Calculated properties

Crystal	System	Functional	Remark	Areal number density of film O to electrode Ru contacts [per nm²]	Shortest contact distance between film O and electrode Ru atoms [angstrom]	Interatomic distance averaged over O(film)···Ru(electrode) contacts [angstrom]	Areal number density of film Zn to electrode Ru contacts [per nm²]	Shortest contact distance between film Zn and electrode Ru atoms [angstrom]	Interatomic distance averaged over Zn(film)···Ru(electrode) contacts [angstrom]
shorted metal-ferroelectric-metal structure of Pca2_1 Hf₀.₅Zr₀.₅O₂(111) with Ru(0001) as top and bottom electrodes	6 cation planes thick, ordered alloy, hcp Ru strained to fit the film, abrupt single-domain model, polarization counted from cubic fluorite, with Zn in place of all the outermost cations and 1 O removed for each outermost cation at its top interface, polarized away from the top interface, at the interface that the polarization points away from	r2SCAN+rVV10	not checked against measurements; the film reconstructed here	8.8	2.05	2.09	22.1	2.57	2.83